- iron rhodium sulfide FeRhS<sub>4</sub> in P2<sub>1</sub>/c, No. 14: PBEsol minimum interatomic distance 2.195 Å
- indium chromium manganese oxide In<sub>2</sub>CrMnO<sub>6</sub> in P1, No. 1, sulfur-on-oxygen substitution (site 4 of 6), 1 in 18: HSE06 computed maximum bandgap in the neighbourhood of the Fermi energy 2.049 eV, computed E<sub>gap</sub> (HOMO-LUMO) 2.049 eV, M<sub>tot</sub> per cell 21 Bohr magnetons, maximum atom-resolved spin moment 3.528 Bohr magnetons
- CoNi2Au6Ga6 in R3: PBEsol computed band-gap energy 0.00 eV
- AuCu4In in F-43m, Pb substituting for In, 1 in 4: vdW-DF3-opt1 D(E) averaged from about 0.4 eV below to about 0.4 eV above E<sub>F</sub> 0.344 states/eV per atom